At the DFT (r2SCAN) level, Ni solute atom in the Σ9 (114)/[1-10] symmetric tilt GB of face-centred cubic Rh (segregation site: most compressed Rh, boundary area per solute atom = 1.23 nm²) (remark: this method missed its lab check) shows an impurity segregation energy with respect to the substitutional position in bulk Rh (negative = attractive) of -0.21 eV.